Relaxed structures from a DFT study of these cases:
- bulk polar (Pca21) Hf0.5Zr0.5O2; ordered alloy, stress-free
- bulk rock-salt TiN; stress-free
- a shorted capacitor of polar (Pca21) Hf0.5Zr0.5O2 (001) between Ti-ended TiN(111) electrodes; 8 cation planes thick, ordered alloy, rock-salt TiN strained to fit the film, abrupt single-domain model

They can include metastable forms, forms that only their symmetry keeps from distorting, and reference structures, such as a clean host or a free molecule. Many lattices were held, and may come from another functional. Learned potentials proposed many of the starting structures, and made any amorphous part.

A periodic stack of film and electrode (1 H, 24 Hf, 30 N, 96 O, 40 Ti and 24 Zr atoms), relaxed in r2SCAN+rVV10 with its third lattice vector free:
215
Lattice="5.2453 0 0 0.0046 15.1053 0 0.9406 -7.7135 29.9509" pbc="T T T"
Hf 5.222 9.87 0.008
Zr 2.607 12.535 0.043
O 0.832 1.453 0.71
O 3.494 5.889 0.681
O 0.862 6.527 0.729
O 3.456 0.793 0.808
O 3.509 10.932 0.788
O 0.871 11.492 0.779
O 4.109 3.449 1.047
O 1.472 3.883 1.06
O 4.134 8.511 1.109
O 1.481 13.912 1.119
O 1.496 8.902 1.216
O 4.154 13.562 1.195
Hf 0.217 2.485 2.409
Zr 2.844 4.858 2.405
Zr 2.853 -0.187 2.498
Hf 0.252 7.537 2.469
Zr 2.86 9.895 2.501
Hf 0.242 12.564 2.478
O 1.95 1.501 3.19
O 4.604 5.862 3.187
O 1.978 6.531 3.194
O 4.638 10.888 3.238
O 2.003 11.589 3.216
O 4.597 0.847 3.253
O 3.891 3.492 3.655
O 1.251 3.857 3.66
O 3.924 8.509 3.702
O 1.279 8.894 3.743
O 3.922 13.547 3.741
O 1.266 13.933 3.723
Hf 5.141 -0.195 5.008
Zr 2.522 2.482 4.966
Hf 5.146 4.832 4.954
Zr 2.533 7.517 4.998
Hf 5.158 9.875 5.01
Zr 2.53 12.565 5.024
O 3.386 0.784 5.711
O 0.772 1.48 5.738
O 3.404 5.816 5.695
O 0.769 6.51 5.72
O 3.391 10.847 5.696
O 0.77 11.559 5.744
O 4.113 3.463 6.223
O 1.465 3.855 6.22
O 4.108 8.499 6.247
O 4.101 -1.566 6.281
O 1.454 -1.171 6.27
O 1.47 8.885 6.262
Zr 2.856 -0.188 7.541
Hf 5.479 2.495 7.513
Zr 2.854 4.831 7.503
Hf 0.24 7.535 7.508
Zr 2.857 9.899 7.527
Hf 0.249 12.581 7.543
O 1.99 1.518 8.231
O 1.984 6.537 8.232
O 4.643 10.87 8.219
O 2.012 11.612 8.222
O 4.609 0.816 8.269
O 4.607 5.861 8.256
O 3.93 -1.557 8.82
O 1.285 -1.154 8.814
O 3.917 3.479 8.765
O 1.278 3.867 8.766
O 3.93 8.514 8.772
O 1.284 8.897 8.783
Hf 5.157 4.837 10.02
Zr 2.545 7.531 10.029
Hf 5.153 9.88 10.032
Zr 2.513 -2.512 10.088
Hf 5.124 -0.205 10.087
Zr 2.535 2.46 10.062
O 0.735 1.512 10.747
O 3.374 10.83 10.676
O 0.757 11.571 10.747
O 3.41 0.8 10.836
O 3.429 5.858 10.784
O 0.808 6.492 10.827
O 4.103 3.497 11.275
O 1.467 3.873 11.302
O 4.125 8.501 11.306
O 1.472 8.879 11.303
O 4.079 -1.569 11.377
O 1.426 -1.152 11.35
Hf 5.479 2.538 12.54
Zr 2.861 9.917 12.527
Hf 5.506 -2.549 12.604
Zr 2.864 4.867 12.565
Hf 5.509 7.546 12.558
Zr 2.839 -0.248 12.715
O 1.94 1.532 13.147
O 4.655 10.791 13.197
O 2.083 11.645 13.192
O 4.62 5.905 13.375
O 1.959 6.494 13.445
O 4.504 0.996 13.548
O 3.989 3.551 13.769
O 1.355 3.827 13.845
O 3.934 8.475 13.847
O 1.338 8.903 13.849
O 4.017 -1.677 13.9
O 1.22 -1.14 13.861
Zr 2.681 2.267 14.936
Hf 5.081 9.821 15.03
Hf 5.249 4.828 15.056
Zr 2.475 -2.418 15.174
Hf 4.926 -0.214 15.174
Zr 2.52 7.615 15.171
O 0.837 -3.647 15.507
O 3.705 -3.976 15.979
O 1.091 1.239 15.976
O 1.285 6.174 16.149
O 3.923 6.223 16.105
O 4.007 3.693 16.204
O 1.069 -1.295 16.371
O 1.382 3.641 16.371
O 3.884 8.713 16.42
O 1.233 8.837 16.392
O 3.874 1.217 16.454
O 3.835 -1.453 16.581
Zr 2.383 0.015 17.236
H 1.975 -3.128 17.296
Hf 5.28 -2.884 17.344
Hf 5.22 7.384 17.349
Hf 5.254 2.543 17.442
Zr 2.666 4.953 17.393
Zr 2.624 10.131 17.575
O 0.823 -4.617 18.665
O 0.948 1.126 18.697
O 3.546 2.739 18.711
O 3.655 -3.325 18.753
O 0.786 -1.765 18.92
O 3.416 -0.26 18.973
Ti 4.377 -4.814 20.025
Ti 1.806 2.773 19.998
Ti 4.319 4.265 19.98
Ti 1.686 5.826 20.013
Ti 4.292 7.274 20.05
Ti 1.637 8.835 20.044
Ti 1.696 -3.291 20.097
Ti 4.306 -1.786 20.128
Ti 4.309 1.24 20.094
Ti 1.658 -0.258 20.152
N 5.231 2.76 21.137
N 2.581 4.287 21.138
N 5.191 5.784 21.102
N 2.54 7.319 21.11
N 2.582 -4.795 21.186
N 5.201 -3.284 21.209
N 2.555 -1.771 21.232
N 5.167 -0.276 21.234
N 2.579 1.255 21.199
N 5.17 8.797 21.171
Ti 3.446 2.776 22.347
Ti 0.818 4.28 22.311
Ti 3.446 5.783 22.307
Ti 0.823 7.297 22.338
Ti 3.423 8.804 22.346
Ti 0.797 -4.783 22.389
Ti 3.458 -3.288 22.399
Ti 0.835 -1.771 22.419
Ti 3.462 -0.252 22.405
Ti 0.834 1.253 22.37
N 4.315 -4.795 23.621
N 1.698 -3.288 23.63
N 4.318 -1.777 23.639
N 1.692 -0.255 23.641
N 4.326 1.254 23.607
N 1.71 2.766 23.579
N 4.331 4.28 23.554
N 1.689 5.792 23.568
N 4.305 7.302 23.579
N 1.687 8.811 23.596
Ti 5.197 -6.299 24.834
Ti 5.188 2.755 24.822
Ti 2.579 4.293 24.784
Ti 5.157 5.799 24.796
Ti 2.565 7.294 24.819
Ti 2.574 -4.793 24.862
Ti 5.186 -3.285 24.891
Ti 2.572 -1.764 24.887
Ti 5.192 -0.263 24.892
Ti 2.584 1.246 24.854
N 3.421 -6.302 26.036
N 3.474 2.778 25.973
N 0.855 4.278 25.962
N 3.429 5.783 25.982
N 6.03 7.303 26.025
N 0.847 -4.782 26.055
N 3.464 -3.297 26.104
N 6.054 -1.758 26.081
N 3.44 -0.258 26.071
N 6.059 1.247 26.058
Ti 1.72 -3.254 27.15
Ti 1.757 2.766 27.076
Ti 4.35 4.273 27.051
Ti 1.698 5.802 27.083
Ti 4.225 7.288 27.147
Ti 1.628 -6.289 27.176
Ti 4.363 -4.846 27.159
Ti 4.325 -1.776 27.2
Ti 1.717 -0.254 27.219
Ti 4.273 1.282 27.19
O 5.271 2.854 28.257
O 2.642 4.302 28.25
O 5.181 -6.44 28.414
O 2.4 7.224 28.427
O 2.403 1.345 28.527
O 5.06 5.816 28.483
Zr 3.506 -5.284 29.892
Hf 6.128 -2.794 29.915
Zr 3.482 -0.211 29.896
Hf 6.046 7.273 29.86
